First-principles data

Mg₁₇Ba₂ (#166) / r2SCAN / computed band gap 0.0 eV